Computed values

## triclinic Na4FeAl3O8 (space group P1)
r2SCAN+U results
Fe magnetic moment: 3.79 μ_B

## AgCuSe2 (space group Immm)
r2SCAN+rVV10 results
formation energy per atom: -0.1 eV atom⁻¹